Simulation summary

When monoclinic ordered Hg₀.₄Zn₀.₆S (Cm) is calculated with M06-SX, the computed band gap is 1.81 eV.

We ran HSE06+D3 on a 2D sheet of monoclinic Pt₃SeS₅ (Cm) (number of layers: 1) and found that its cleaving energy is 0.34 J/m2.

We ran HSE06 on a film with its surfaces parallel to the (010) planes of Ba₂PtAuAl₄ (≈8-Å-thick layer with the outermost Al substituted by Ga, indices in the ordered crystal's lattice basis) and found that its E_vac − E_F is 3.68 eV.

We ran rVV10 on a sheet of BiIn3Sb2Te9 (Cm) (1 layer) (remark: doubtful) and found that its VBM depth below vacuum is 5.35 eV.

We ran GGA-PBEsol on the (10-11) facet of rhombohedral Mn₃Ge₂ (R-3m) (8.4 Å thick) (remark: doubtful: the cells may be in different spin or electronic states, so their differences needn't come from the stated change) and found that its density of states within about 0.2 eV of the Fermi energy is 0.926 states/eV per atom, its spin polarization near E_F is 10.94 % and its largest local magnetic moment (spin contribution) is 2.279 Bohr magnetons.

When nitrogen on the oxygen site (NO) (next to 6 Mg) in tetragonal Mg₆MnFeO₈ (P4/mmm) (on 1 of 16 sublattice sites) is calculated with HSE06, the net spin magnetisation per cell is 1 Bohr magnetons and the largest local magnetic moment (spin contribution) is 4.498 Bohr magnetons.

When monoclinic Pb₄CdS₂Se₃ (Cm) is calculated with GGA-PBEsol, the directional harmonic mean hole mass ⟨1/m_h*⟩⁻¹ is 0.214 m0.

When a neutral nitrogen-on-carbon antisite defect (NC) in monoclinic HfTi₄C₂N₃ (C2/m) (simulation box of 30 atoms) is calculated with optPBE-vdW, the density of states within about 0.4 eV of the Fermi energy is 0.359 states/eV per atom.